First-principles data

formula, symmetry, functional, remark, "energy of mixing ΔE_mix (reference states: Pt2CuAl and Ru2CuAl, both in space group P4/mmm) [meV per atom]"
Al2Cu2PtRu3, Fmmm, MACE-MPA-0 (machine-learned potential), doubtful: the cell and its end members may not have kept one structure, -6.829